DFT results

formula & space group & case & functional & charge-state transition level (+1/-1) referenced to the VBM [eV] & charge-state transition level (+1/-1) under the CBM [eV] \\
\hline
Hg1 Te3 Zn2 & #9 & H(i) center & r²SCAN+rVV10 with HSE06 band edges & 1.04 & 0.40 \\